A C dangling bond (backed by three Si) with added F (charge 0; 0.2 Å into the 4H-SiC from the interface at the C face (000-1) of 4H-SiC; nearest its centre are C at 0.7 Å, F at 0.7 Å and Si at 2.1 Å) in a stack of SiO₂ on the polar planes of SiC (4H polytype) was studied in PBEsol on HSE06 geometries (remark: atoms' shifts narrowly missed their lab check; one small model of the interface), where its initial-state C 1s binding-energy shift caused by the defect (one atom 3.5 Å from the defect's centre) equals 0.02 eV, its initial-state Si 2p binding-energy shift caused by the defect (one atom 3.6 Å from the defect's centre) equals -0.19 eV and its initial-state C 1s binding-energy shift caused by the defect (mean over 2 atoms 3.6 Å from the defect's centre) equals 0.09 eV.